Simulation summary

At the LAK with a full core hole on r2SCAN geometries level, an O atom (neighbours Ga at 1.85 Å (which has 4 O), In at 2.11 Å (5 O), In at 2.12 Å (6 O)) in InGaZnO$_4$ (amorphous, low density, 4.75 g/cm³) (defect-free quenched configuration #8, spectral broadening 1 eV, measured ZnO peak used as the energy calibration standard) (remark: not checked against measurements; a learned potential made the glass) shows a cross section at the 1st of 3 maxima in the O K-edge NEXAFS spectrum of 0.91 Mb, a σ$_{abs}$ at O K-edge peak 2 of 3 of 0.83 Mb and an O K-edge XAS peak height (absolute cross section, 3rd of 3 peaks) of 0.46 Mb.